DFT results

According to r2SCAN on HSE06 geometries, a defect pair of a magnesium substitutional on silicon and a missing nitrogen atom in β-silicon nitride (charge -2, spin 1/2, on the N site with 3 Si at a mean 1.73 Å, about Cs symmetry, nucleus: N with 3 Si at 1.72 to 1.78 Å, 1.78 Å from the atom with the most spin, mean of 2 alike) (remark: in a test radical the isotropic part was over 25% off the all-electron value) has an isotropic ¹⁴N hyperfine coupling a of 20.6 MHz and an axial ¹⁴N hyperfine coupling b (A∥ = a + 2b) of 2.11 MHz.
According to HSE06, an antimony substitutional on nitrogen in gallium nitride (GaN) (charge +2, spin 1, about C1 symmetry, nucleus: N with 4 Ga at 1.90 to 1.98 Å, 3.25 Å from the atom with the most spin, mean of 2 alike) (remark: the ground state is unsure) has an isotropic ¹⁴N hyperfine coupling a of 5.63 MHz, an axial ¹⁴N hyperfine coupling b (A∥ = a + 2b) of 2.53 MHz, a quadrupole coupling eQVzz/h of ¹⁴N of 0.54 MHz, a field-gradient asymmetry η of 0.70, a net spin on the atom (in its Voronoi cell) of 0.096 electrons and a net s spin on the atom (in its PAW sphere) of 0.005 electrons.